Relaxed structures from a DFT study of a Ge dangling bond (backed by two Si and one Ge) near the interface of SiO2 on relaxed Si0.5Ge0.5(001)

They can include metastable forms and reference structures, such as a clean host or a free molecule. Learned potentials proposed many of the starting structures, and made any amorphous part.

A reaction's end (ClGe47H4O72Si89, net moment 1 μB), relaxed in r2SCAN:
213
Lattice="11.1006 0 0 0 11.1006 0 0.0499 0.6202 30.3851" pbc="T T T"
O 10.571 5.428 0.158
O 10.975 0.389 0.315
O 5.374 9.199 0.421
O 3.545 10.986 0.431
Ge 6.662 1.169 0.53
Ge 1.733 7.329 0.512
Si 4.719 4.789 0.71
Si 6.631 6.314 0.743
Si 0.97 1.502 0.822
Si 9.946 10.301 0.79
Si 9.548 4.424 0.92
Si 5.862 8.312 1.717
Si 2.727 0.342 1.814
Ge 5.649 2.94 1.92
Si 2.879 5.737 1.897
Ge 0.123 8.585 1.912
Si 8.251 0.166 2.05
Ge 10.97 3.021 2.159
Si 8.223 5.663 2.312
Ge 4.254 7.185 3.241
Ge 4.143 1.6 3.288
Si 1.467 4.385 3.316
Ge 9.753 7.192 3.341
Si 6.994 9.747 3.301
Si 1.548 9.91 3.291
Ge 9.6 1.555 3.49
Si 6.961 4.18 3.542
Ge 5.546 11.189 4.639
Ge 0.055 0.118 4.707
Si 2.802 2.997 4.71
Ge 0.048 5.732 4.715
Ge 5.534 5.682 4.74
Si 2.869 8.541 4.691
Si 8.387 8.529 4.764
Si 8.33 2.926 4.93
Ge 1.447 1.569 6.094
Si 4.13 4.34 6.14
Si 9.744 4.361 6.144
Ge 1.475 7.137 6.091
Ge 7.011 7.084 6.105
Si 4.172 9.888 6.107
Si 9.742 9.884 6.138
Ge 6.936 1.466 6.157
Ge 0.046 2.983 7.498
Ge 5.554 2.954 7.51
Si 2.78 5.703 7.506
Si 8.359 5.691 7.517
Ge 0.052 8.524 7.517
Ge 5.594 8.529 7.478
Si 2.804 11.244 7.488
Si 8.357 11.215 7.522
Ge 4.144 1.547 8.906
Ge 9.719 1.562 8.873
Si 1.432 4.339 8.893
Si 6.996 4.316 8.889
Ge 4.166 7.116 8.866
Ge 9.713 7.105 8.902
Si 1.459 9.891 8.904
Si 6.991 9.871 8.895
Si 2.786 2.98 10.263
Si 8.367 2.959 10.269
Ge 5.568 5.692 10.255
Ge 11.115 5.67 10.288
Si 2.82 8.513 10.28
Si 8.33 8.517 10.268
Ge 5.591 11.241 10.289
Ge 0.039 11.264 10.277
Si 4.131 4.343 11.628
Si 9.687 9.898 11.607
Ge 1.458 1.588 11.688
Ge 7.012 1.576 11.682
Si 9.707 4.304 11.678
Ge 1.448 7.079 11.66
Ge 6.971 7.106 11.667
Si 4.183 9.871 11.668
Ge 11.074 8.515 12.945
Ge 5.572 3.05 13.003
Si 8.33 5.672 13.021
Si 2.847 11.257 13.03
Ge 0.038 2.992 13.105
Si 2.783 5.641 13.076
Ge 5.552 8.5 13.094
Si 8.377 11.234 13.052
Si 1.391 9.875 14.267
Ge 4.262 1.585 14.405
Si 6.914 4.433 14.445
Ge 9.72 7.051 14.37
Si 7.045 9.838 14.427
Ge 9.736 1.547 14.471
Ge 4.097 7.063 14.48
Si 1.465 4.298 14.554
Si 8.264 2.992 15.702
Si 2.632 8.504 15.712
Si 8.389 8.443 15.801
Ge 0.097 11.192 15.801
Ge 5.717 11.248 15.796
Si 2.833 2.854 15.893
Ge 0.087 5.792 15.895
Ge 5.579 5.824 15.967
Ge 3.759 10.24 16.841
Ge 9.311 4.692 16.945
Si 2.035 0.832 16.99
Si 10.184 9.392 16.992
Si 7.16 1.55 17.145
Si 0.845 7.756 17.095
Si 4.273 4.232 17.207
Si 6.905 7.395 17.337
O 8.389 0.869 18.024
O 3.399 5.109 18.35
O 6.261 8.619 18.266
H 3.926 9.841 18.296
Si 5.521 2.601 18.401
Cl 10.72 2.67 18.412
O 9.76 9.795 18.545
O 7.451 6.481 18.572
O 1.917 0.706 18.662
O 1.089 7.576 18.74
O 4.438 1.438 18.827
H 0.192 3.739 18.92
Si 8.675 5.558 19.062
Si 8.87 10.975 19.209
O 0.964 5.082 19.442
Si 3.003 1.491 19.568
O 2.451 2.995 19.592
Si 2.508 4.575 19.584
O 9.882 6.505 19.61
O 6.076 3.168 19.814
Si 0.378 6.577 19.791
Si 6.445 9.177 19.783
O 7.506 10.389 19.851
O 9.769 0.623 20.342
O 8.102 4.728 20.342
O 5.011 9.703 20.357
Si 6.649 4.23 20.865
O 6.971 8.066 20.864
O 3.003 5.036 21.031
O 5.578 5.436 20.981
O 3.194 1.012 21.083
O 3.868 7.465 21.086
O 0.76 6.926 21.311
Si 4.186 5.964 21.587
Si 4.245 8.957 21.584
Si 10.378 11.366 21.801
O 10.068 9.794 21.979
O 0.874 11.537 22.042
O 2.915 9.734 22.053
O 6.815 3.465 22.267
Si 2.461 11.286 22.253
Si 6.791 8.08 22.479
O 5.345 8.778 22.788
O 9.594 1.127 22.916
Si 0.465 6.705 22.882
O 6.884 6.572 23.04
O 4.131 5.881 23.196
O 7.945 8.912 23.214
O 11.018 5.233 23.265
O 10.324 7.619 23.315
Si 9.546 9.005 23.274
O 2.997 0.643 23.706
O 1.811 7.021 23.726
Si 6.429 3.082 23.785
O 5.045 2.269 23.891
Si 9.14 1.858 24.282
O 7.549 2.068 24.335
O 9.853 3.279 24.358
Si 3.132 6.353 24.384
Si 10.081 4.845 24.535
Si 7.106 5.924 24.511
O 6.367 4.481 24.615
O 9.888 9.743 24.63
Si 3.969 1.416 24.746
O 8.689 5.661 24.659
O 2.751 5.059 25.255
O 3.893 7.43 25.313
O 9.548 1.019 25.595
O 3.063 2.474 25.554
O 6.506 6.988 25.59
O 4.672 11.531 25.838
O 10.883 5.125 25.903
Si 10.158 10.663 25.884
O 0.661 10.739 26.075
Si 3.155 3.898 26.29
Si 5.161 7.581 26.316
O 5.24 9.137 26.767
O 4.607 4.153 26.947
Si 4.494 10.54 27.124
O 9.486 10.007 27.201
O 2.906 10.317 27.353
O 2.153 3.887 27.531
Si 10.624 5.07 27.488
Si 1.435 10.938 27.481
O 4.946 6.679 27.643
O 1.384 1.401 27.825
O 9.123 5.585 27.828
O 10.808 3.55 28.065
Si 5.164 5.136 28.099
O 6.719 4.72 28.243
O 0.596 6.085 28.17
Si 1.18 2.905 28.338
O 5.042 11.153 28.539
Si 10.155 9.63 28.619
O 0.611 10.123 28.613
O 10.194 8.058 28.919
Si 7.985 5.41 28.96
O 4.426 4.971 29.531
Si 0.221 7.009 29.451
O 7.448 6.804 29.635
H 7.434 2.305 29.678
O 9.32 10.366 29.787
O 1.564 2.939 29.899
O 8.593 4.451 30.135
Si 5.067 11.275 30.18
H 2.808 8.946 30.365

A reaction's end (ClGe47H4O72Si89, net moment 1 μB), relaxed in r2SCAN:
213
Lattice="11.1006 0 0 0 11.1006 0 0.0499 0.6202 30.3851" pbc="T T T"
O 10.502 5.49 0.119
O 10.96 0.373 0.328
O 5.374 9.196 0.421
O 3.54 10.98 0.443
Ge 6.657 1.165 0.524
Ge 1.705 7.331 0.477
Si 4.711 4.786 0.708
Si 6.625 6.312 0.735
Si 0.965 1.483 0.81
Si 9.936 10.287 0.819
Si 9.537 4.444 0.899
Si 5.867 8.311 1.715
Si 2.724 0.341 1.823
Ge 5.652 2.941 1.918
Si 2.871 5.751 1.877
Ge 0.128 8.58 1.92
Si 8.246 0.176 2.057
Ge 10.982 3.042 2.12
Si 8.219 5.666 2.308
Ge 4.253 7.192 3.23
Ge 4.148 1.603 3.287
Si 1.476 4.394 3.301
Ge 9.755 7.191 3.341
Si 6.998 9.751 3.302
Si 1.555 9.909 3.296
Ge 9.614 1.578 3.471
Si 6.965 4.183 3.542
Ge 5.556 0.095 4.638
Ge 0.065 0.136 4.697
Si 2.813 3.01 4.702
Ge 0.062 5.737 4.706
Ge 5.54 5.692 4.732
Si 2.884 8.549 4.693
Si 8.399 8.539 4.761
Si 8.35 2.939 4.926
Ge 6.957 1.474 6.149
Ge 1.464 1.58 6.088
Si 4.144 4.349 6.136
Si 9.769 4.372 6.142
Ge 1.49 7.143 6.086
Ge 7.024 7.093 6.1
Si 4.19 9.897 6.109
Si 9.758 9.898 6.13
Si 2.827 0.16 7.484
Ge 0.075 2.998 7.499
Ge 5.579 2.967 7.501
Si 2.798 5.715 7.504
Si 8.387 5.708 7.508
Ge 0.075 8.541 7.508
Ge 5.617 8.544 7.479
Si 8.379 11.228 7.518
Ge 4.171 1.563 8.903
Ge 9.746 1.575 8.866
Si 7.034 4.326 8.873
Si 1.462 4.352 8.9
Ge 4.189 7.128 8.86
Ge 9.737 7.125 8.895
Si 1.485 9.907 8.896
Si 7.018 9.886 8.897
Ge 5.614 5.706 10.229
Si 2.832 3.002 10.273
Si 8.401 2.974 10.264
Ge 0.036 5.689 10.282
Si 2.846 8.529 10.273
Si 8.365 8.539 10.271
Ge 0.074 11.287 10.269
Ge 5.621 11.263 10.288
Si 4.21 4.364 11.623
Si 9.728 9.925 11.606
Ge 1.487 1.614 11.688
Ge 7.054 1.593 11.686
Si 9.734 4.321 11.679
Ge 1.476 7.092 11.651
Ge 7.006 7.112 11.652
Si 4.213 9.889 11.658
Ge 11.109 8.532 12.941
Ge 5.637 3.067 13.028
Si 2.842 5.662 13.039
Si 8.352 5.68 13.027
Si 2.878 11.278 13.019
Ge 0.072 3.027 13.113
Ge 5.59 8.509 13.07
Si 8.426 11.263 13.059
Si 1.426 9.897 14.258
Ge 4.299 1.599 14.399
Ge 9.753 7.065 14.351
Si 7.089 9.838 14.4
Ge 9.774 1.591 14.495
Si 1.557 4.327 14.516
Si 6.951 4.466 14.502
Ge 4.116 7.101 14.458
Ge 0.359 6.015 15.712
Si 2.683 8.555 15.714
Si 8.247 2.961 15.767
Si 8.433 8.463 15.786
Ge 0.153 11.228 15.787
Ge 5.733 11.22 15.753
Si 2.884 2.872 15.901
Ge 5.535 5.843 15.969
H 10.403 5.075 16.807
Ge 3.813 10.268 16.84
Si 2.091 0.855 16.989
Si 10.227 9.441 16.968
Si 7.085 1.5 17.126
Si 0.923 7.867 17.108
Si 4.243 4.274 17.276
Si 6.952 7.339 17.275
Ge 9.415 4.006 17.567
O 8.269 0.829 18.068
Cl 10.855 2.549 18.234
O 7.581 6.242 18.301
O 6.342 8.488 18.295
H 4.027 9.879 18.293
Si 5.556 2.665 18.42
O 3.285 5.085 18.387
O 9.804 9.842 18.515
O 1.972 0.724 18.657
O 1.076 7.648 18.752
O 4.457 1.575 18.961
Si 8.684 5.521 19.227
Si 8.868 10.964 19.215
O 0.846 5.163 19.464
Si 2.985 1.544 19.62
Si 2.34 4.583 19.613
O 9.828 6.617 19.568
O 2.338 3.002 19.684
O 6.389 3.202 19.711
Si 0.329 6.662 19.797
Si 6.496 9.074 19.801
O 7.573 10.265 19.895
O 9.763 0.634 20.338
O 5.058 9.616 20.347
O 8.043 4.983 20.612
Si 6.631 4.239 20.915
O 5.417 5.297 20.912
O 6.978 7.915 20.851
O 3.18 1.004 21.114
O 2.834 5.066 21.068
O 3.853 7.42 21.113
O 0.639 7.083 21.321
Si 4.092 5.898 21.593
Si 4.272 8.904 21.585
Si 10.367 11.369 21.8
O 9.93 9.834 22.022
O 0.873 11.425 22.026
O 2.966 9.709 22.06
O 6.723 3.412 22.282
Si 2.463 11.243 22.263
Si 6.781 7.926 22.465
O 5.38 8.708 22.777
O 9.686 1.218 22.905
Si 0.481 6.826 22.904
O 6.769 6.416 23.025
O 10.949 5.38 23.25
O 4.136 5.776 23.202
O 7.968 8.655 23.231
Si 9.508 9.05 23.354
O 10.544 7.858 23.558
O 2.972 0.612 23.725
O 1.89 7.007 23.659
Si 6.433 3.017 23.816
O 5.026 2.252 23.942
O 9.662 3.429 24.229
O 7.542 1.947 24.292
Si 9.154 1.923 24.251
Si 3.146 6.301 24.374
Si 10.027 4.949 24.51
Si 7.085 5.891 24.532
O 6.479 4.393 24.688
O 8.688 5.839 24.68
O 9.562 9.953 24.656
Si 3.941 1.389 24.766
O 2.715 5.031 25.255
O 3.881 7.388 25.309
O 9.685 1.214 25.605
O 3.029 2.444 25.57
O 6.462 6.956 25.592
O 10.851 5.08 25.887
Si 10.092 10.781 25.895
O 4.653 11.506 25.85
O 0.602 10.649 26.036
Si 3.125 3.875 26.292
Si 5.131 7.555 26.326
O 5.202 9.11 26.778
O 4.578 4.137 26.946
Si 4.46 10.515 27.13
O 9.421 10.181 27.242
O 2.865 10.303 27.329
Si 1.389 10.915 27.433
O 2.12 3.873 27.529
Si 10.595 5.053 27.474
O 1.31 1.39 27.724
O 4.916 6.66 27.657
O 9.093 5.569 27.809
O 10.777 3.543 28.076
Si 5.137 5.114 28.104
O 0.563 6.079 28.145
O 6.694 4.704 28.246
Si 1.143 2.874 28.308
O 5.002 11.132 28.544
Si 10.117 9.675 28.61
O 0.578 10.148 28.606
O 10.17 8.085 28.811
Si 7.964 5.399 28.951
Si 0.177 7.038 29.398
O 4.406 4.945 29.538
O 7.435 6.798 29.624
H 7.433 2.293 29.671
O 9.299 10.333 29.832
O 1.566 2.86 29.858
O 8.578 4.447 30.13
Si 5.055 11.268 30.182
H 2.782 8.952 30.338

A reaction's end (ClGe47H4O72Si89, net moment 1 μB), relaxed in r2SCAN:
213
Lattice="11.1006 0 0 0 11.1006 0 0.0499 0.6202 30.3851" pbc="T T T"
O 10.496 5.496 0.132
O 10.964 0.371 0.325
O 5.378 9.191 0.412
O 3.542 10.971 0.441
Ge 6.656 1.163 0.526
Ge 1.707 7.326 0.489
Si 4.71 4.786 0.705
Si 6.627 6.306 0.737
Si 0.97 1.481 0.808
Si 9.94 10.285 0.815
Si 9.538 4.44 0.908
Si 5.862 8.307 1.711
Si 2.722 0.331 1.821
Ge 5.642 2.936 1.916
Si 2.867 5.742 1.883
Ge 0.121 8.573 1.924
Si 8.244 0.167 2.054
Ge 10.98 3.033 2.124
Si 8.212 5.656 2.315
Ge 4.247 7.186 3.231
Ge 4.138 1.596 3.288
Si 1.467 4.386 3.308
Ge 9.745 7.184 3.345
Si 6.989 9.745 3.301
Si 1.546 9.903 3.298
Ge 9.605 1.57 3.471
Si 6.951 4.174 3.543
Ge 5.543 11.186 4.64
Ge 0.051 0.124 4.699
Si 2.8 2.997 4.706
Ge 0.046 5.726 4.714
Ge 5.526 5.682 4.735
Si 2.87 8.538 4.694
Si 8.384 8.528 4.763
Si 8.333 2.926 4.925
Ge 1.445 1.568 6.091
Si 4.127 4.339 6.139
Si 9.743 4.359 6.146
Ge 1.474 7.134 6.09
Ge 7.007 7.082 6.103
Si 4.172 9.887 6.11
Si 9.74 9.887 6.133
Ge 6.939 1.464 6.152
Ge 0.047 2.981 7.499
Ge 5.557 2.955 7.505
Si 2.778 5.702 7.508
Si 8.358 5.692 7.516
Ge 0.052 8.526 7.512
Ge 5.596 8.529 7.48
Si 2.804 11.245 7.487
Si 8.358 11.214 7.521
Ge 4.146 1.549 8.904
Ge 9.72 1.56 8.874
Si 1.432 4.337 8.895
Si 6.998 4.315 8.889
Ge 4.168 7.114 8.866
Ge 9.713 7.107 8.899
Si 1.46 9.891 8.902
Si 6.994 9.87 8.896
Si 2.791 2.982 10.265
Si 8.371 2.96 10.271
Ge 5.572 5.692 10.255
Ge 11.112 5.669 10.287
Si 2.822 8.512 10.277
Si 8.334 8.518 10.272
Ge 5.595 11.244 10.287
Ge 0.041 11.264 10.277
Si 4.14 4.344 11.633
Si 9.693 9.899 11.611
Ge 1.459 1.591 11.688
Ge 7.018 1.575 11.686
Si 9.707 4.306 11.684
Ge 1.452 7.074 11.655
Ge 6.976 7.103 11.67
Si 4.188 9.873 11.661
Ge 11.081 8.508 12.942
Ge 5.586 3.054 13.01
Si 8.331 5.672 13.035
Si 2.851 11.258 13.022
Ge 0.042 2.997 13.11
Si 2.787 5.642 13.076
Ge 5.558 8.503 13.088
Si 8.386 11.238 13.059
Si 1.4 9.871 14.256
Ge 4.266 1.584 14.396
Ge 9.735 7.047 14.375
Si 7.056 9.831 14.425
Ge 9.742 1.558 14.482
Si 6.918 4.434 14.471
Ge 4.097 7.073 14.473
Si 1.475 4.3 14.56
Si 8.282 3.006 15.74
Si 2.639 8.512 15.714
Si 8.399 8.435 15.803
Ge 0.112 11.189 15.784
Ge 5.722 11.247 15.778
Si 2.848 2.851 15.894
Ge 0.108 5.8 15.908
Ge 5.558 5.835 15.973
Ge 3.781 10.241 16.84
Si 2.053 0.82 16.975
Ge 9.346 4.711 16.988
Si 10.189 9.404 16.985
Si 7.131 1.549 17.139
Si 0.853 7.776 17.104
Si 4.251 4.253 17.23
Si 6.915 7.374 17.332
O 8.314 0.853 18.06
Cl 10.707 2.545 18.273
O 6.296 8.608 18.262
H 3.961 9.863 18.3
Si 5.538 2.655 18.403
O 3.316 5.051 18.379
O 9.77 9.82 18.533
O 7.425 6.424 18.556
O 1.927 0.697 18.654
O 1.088 7.633 18.749
O 4.396 1.572 18.877
H 0.678 2.752 18.996
Si 8.698 5.592 19.099
Si 8.865 10.974 19.222
O 0.905 5.167 19.526
Si 2.958 1.521 19.587
O 2.229 2.978 19.627
Si 2.398 4.58 19.622
O 9.852 6.625 19.603
O 6.232 3.159 19.778
Si 0.35 6.665 19.818
Si 6.47 9.135 19.791
O 7.537 10.339 19.898
O 9.776 0.628 20.345
O 8.148 4.793 20.411
O 5.025 9.646 20.352
Si 6.698 4.229 20.876
O 5.563 5.38 20.944
O 6.974 7.995 20.851
O 3.183 1.028 21.09
O 2.998 4.963 21.056
O 3.856 7.409 21.105
O 0.692 7.086 21.335
Si 4.187 5.901 21.59
Si 4.255 8.906 21.581
Si 10.383 11.371 21.805
O 2.946 9.72 22.043
O 9.999 9.822 22.016
O 0.889 11.479 22.03
O 6.826 3.455 22.278
Si 2.478 11.264 22.253
Si 6.79 7.99 22.463
O 5.36 8.721 22.779
O 9.671 1.196 22.91
Si 0.506 6.828 22.916
O 6.836 6.481 23.027
O 4.172 5.804 23.201
O 7.962 8.759 23.22
O 11.008 5.367 23.262
Si 9.526 9.056 23.344
O 10.509 7.817 23.536
O 3.019 0.631 23.701
O 1.91 7.039 23.677
Si 6.471 3.054 23.799
O 5.064 2.278 23.908
O 9.729 3.414 24.226
Si 9.175 1.925 24.258
O 7.567 1.989 24.316
Si 3.176 6.325 24.373
Si 10.07 4.939 24.513
Si 7.124 5.92 24.524
Si 3.984 1.414 24.744
O 6.484 4.434 24.666
O 8.724 5.819 24.675
O 9.631 9.942 24.652
O 2.736 5.052 25.246
O 3.921 7.402 25.311
O 3.065 2.467 25.544
O 9.699 1.206 25.608
O 6.509 6.981 25.593
O 4.682 11.53 25.839
O 10.879 5.081 25.897
Si 10.128 10.78 25.895
O 0.638 10.665 26.037
Si 3.145 3.892 26.28
Si 5.172 7.574 26.325
O 5.242 9.132 26.767
O 4.595 4.162 26.936
Si 4.49 10.533 27.117
O 9.453 10.171 27.234
O 2.897 10.304 27.316
Si 1.423 10.915 27.435
O 2.14 3.872 27.518
Si 10.612 5.044 27.483
O 1.355 1.389 27.735
O 4.956 6.68 27.657
O 9.109 5.559 27.815
O 10.798 3.529 28.072
Si 5.155 5.13 28.1
O 6.706 4.702 28.25
O 0.578 6.062 28.167
Si 1.169 2.874 28.308
O 5.018 11.147 28.539
Si 10.145 9.671 28.605
O 0.607 10.144 28.602
O 10.192 8.08 28.806
Si 7.977 5.393 28.956
Si 0.187 7.03 29.41
O 4.411 4.962 29.529
O 7.447 6.792 29.63
H 7.429 2.295 29.674
O 9.319 10.329 29.821
O 1.578 2.868 29.863
O 8.588 4.439 30.134
Si 5.059 11.267 30.179
H 2.785 8.946 30.352

A reaction's end (ClGe47H4O72Si89, net moment 1 μB), relaxed in r2SCAN:
213
Lattice="11.1006 0 0 0 11.1006 0 0.0499 0.6202 30.3851" pbc="T T T"
O 10.464 5.511 0.093
O 10.958 0.364 0.326
O 5.363 9.189 0.421
O 3.529 10.973 0.447
Ge 6.653 1.156 0.526
Ge 1.689 7.317 0.457
Si 4.701 4.77 0.709
Si 6.615 6.297 0.73
Si 0.957 1.476 0.818
Si 9.931 10.277 0.809
Si 9.53 4.444 0.888
Si 5.861 8.298 1.708
Si 2.715 0.329 1.828
Ge 5.646 2.928 1.919
Si 2.857 5.739 1.865
Ge 0.121 8.565 1.908
Si 8.243 0.161 2.052
Ge 10.972 3.04 2.115
Si 8.21 5.653 2.304
Ge 4.247 7.174 3.219
Ge 4.146 1.586 3.287
Si 1.473 4.379 3.297
Ge 9.753 7.173 3.333
Si 6.997 9.732 3.296
Si 1.549 9.889 3.288
Ge 9.61 1.564 3.462
Si 6.962 4.165 3.537
Ge 5.555 11.176 4.633
Ge 0.062 0.119 4.686
Si 2.812 2.993 4.698
Ge 0.059 5.719 4.702
Ge 5.536 5.673 4.723
Si 2.88 8.528 4.684
Si 8.398 8.519 4.754
Si 8.345 2.917 4.917
Ge 6.957 1.452 6.143
Ge 1.464 1.557 6.079
Si 4.145 4.329 6.13
Si 9.767 4.343 6.131
Ge 1.491 7.121 6.079
Ge 7.025 7.068 6.09
Si 4.19 9.873 6.099
Si 9.76 9.877 6.12
Ge 5.581 2.945 7.494
Ge 0.072 2.969 7.488
Si 2.8 5.693 7.498
Si 8.386 5.675 7.496
Ge 0.077 8.518 7.499
Ge 5.619 8.518 7.467
Si 2.828 11.234 7.473
Si 8.383 11.205 7.509
Ge 4.176 1.534 8.888
Ge 9.753 1.543 8.863
Si 1.461 4.323 8.884
Si 7.035 4.299 8.872
Ge 4.196 7.103 8.853
Ge 9.745 7.085 8.876
Si 1.492 9.879 8.889
Si 7.024 9.856 8.88
Si 2.827 2.969 10.248
Ge 5.616 5.684 10.23
Si 8.369 8.494 10.242
Si 8.409 2.944 10.258
Ge 0.048 5.66 10.275
Si 2.857 8.504 10.268
Ge 0.08 11.249 10.267
Ge 5.629 11.231 10.27
Si 4.197 4.329 11.6
Ge 1.499 7.057 11.647
Si 9.739 9.854 11.58
Ge 7.066 1.549 11.669
Ge 1.5 1.58 11.675
Si 9.746 4.293 11.67
Ge 7.011 7.098 11.652
Si 4.227 9.864 11.652
Ge 0.034 8.494 12.94
Ge 5.625 3.028 12.981
Si 2.868 5.633 13.047
Si 8.363 5.661 13.011
Si 8.431 11.179 13.017
Si 2.899 11.253 13.014
Ge 0.09 2.991 13.095
Ge 5.6 8.497 13.082
Si 1.458 9.86 14.252
Ge 9.792 1.494 14.408
Ge 4.322 1.576 14.39
Si 6.936 4.423 14.434
Ge 9.768 7.035 14.351
Si 7.098 9.815 14.428
Si 1.564 4.294 14.517
Ge 4.155 7.068 14.478
Si 8.291 2.921 15.607
Si 2.7 8.514 15.719
Ge 0.226 5.837 15.823
Si 8.45 8.42 15.799
Ge 0.186 11.203 15.771
Ge 5.774 11.249 15.782
Si 2.921 2.857 15.888
Ge 5.591 5.806 15.986
Ge 3.829 10.254 16.841
Ge 9.755 4.301 16.851
Si 10.242 9.424 16.95
Si 2.121 0.862 16.988
Si 7.146 1.589 17.14
Si 0.901 7.8 17.105
Si 4.239 4.288 17.288
Si 7.049 7.241 17.343
Cl 10.974 2.753 17.849
O 8.335 0.901 18.055
O 6.411 8.394 18.342
H 4.05 9.865 18.294
O 3.236 5.097 18.365
O 7.723 6.146 18.354
Si 5.618 2.768 18.465
O 9.823 9.862 18.488
O 2.044 0.772 18.656
O 1.082 7.706 18.758
O 4.513 1.719 19.081
H 9.398 4.389 19.141
Si 8.902 10.997 19.183
O 0.798 5.255 19.478
Si 8.735 5.635 19.514
Si 2.998 1.632 19.645
Si 2.281 4.635 19.604
O 2.266 3.053 19.691
O 6.533 3.373 19.679
O 9.831 6.807 19.749
Si 6.534 9.083 19.807
O 7.589 10.299 19.837
Si 0.345 6.768 19.858
O 9.811 0.668 20.296
O 5.084 9.628 20.323
O 7.938 5.248 20.87
O 5.324 5.301 20.92
O 7.012 7.975 20.908
Si 6.606 4.337 20.975
O 3.148 1.092 21.144
O 2.766 5.129 21.059
O 3.846 7.466 21.137
O 0.742 7.181 21.365
Si 4.027 5.936 21.609
Si 4.28 8.955 21.573
Si 10.356 11.398 21.78
O 2.972 9.768 22.023
O 9.857 9.879 22
O 0.855 11.422 22.048
O 6.648 3.422 22.287
Si 2.451 11.286 22.269
Si 6.761 7.982 22.513
O 5.372 8.795 22.783
O 9.666 1.264 22.864
Si 0.504 6.911 22.938
O 6.676 6.48 23.087
O 10.964 5.459 23.248
O 4.067 5.788 23.214
O 7.954 8.675 23.306
Si 9.487 9.108 23.359
O 10.545 7.937 23.561
O 2.961 0.63 23.739
Si 6.419 3.04 23.834
O 1.88 7.092 23.75
O 5.017 2.273 23.988
O 9.639 3.487 24.139
Si 9.155 1.973 24.215
O 7.544 1.977 24.29
Si 3.13 6.331 24.416
Si 10.019 4.992 24.478
Si 7.078 5.925 24.56
O 8.686 5.89 24.648
O 9.57 10.045 24.635
O 6.489 4.418 24.703
Si 3.923 1.404 24.788
O 2.681 5.059 25.285
O 3.915 7.388 25.343
O 9.725 1.295 25.573
O 3.004 2.462 25.583
O 6.492 6.96 25.669
O 10.824 5.059 25.871
Si 10.108 10.856 25.882
O 4.633 11.515 25.868
O 0.614 10.695 26.033
Si 3.108 3.893 26.304
Si 5.148 7.561 26.375
O 5.213 9.121 26.81
O 4.571 4.16 26.935
Si 4.455 10.52 27.145
O 9.428 10.25 27.224
O 2.862 10.291 27.341
Si 1.396 10.926 27.438
Si 10.578 5.039 27.46
O 2.124 3.889 27.557
O 1.336 1.398 27.748
O 4.913 6.669 27.705
O 9.075 5.549 27.798
O 10.776 3.535 28.072
Si 5.127 5.111 28.115
O 0.539 6.077 28.125
Si 1.146 2.882 28.323
O 6.68 4.688 28.255
Si 10.11 9.696 28.584
O 0.574 10.155 28.599
O 4.994 11.147 28.554
O 10.159 8.099 28.759
Si 7.955 5.383 28.948
Si 0.151 7.046 29.368
O 4.392 4.917 29.544
O 7.432 6.784 29.622
H 7.427 2.28 29.671
O 9.293 10.33 29.819
O 1.556 2.871 29.876
O 8.574 4.431 30.125
Si 5.047 11.266 30.191
H 2.771 8.936 30.325
